Within DFT (PBEsol), Ga1 In1 O8 W2 (Imm2) is found to have a mean atomic volume of 11.3 Å^3/atom. Within SOGGA, SrHgSi (P63/mmc) (+1.6% uniaxial strain along [0001]) (remark: doubtful: the k-mesh, or the interpolation on it, may be too coarse; without LO-TO splitting) is found to have a highest phonon wavenumber at q = 0 (without LO–TO splitting) of 274 cm-1.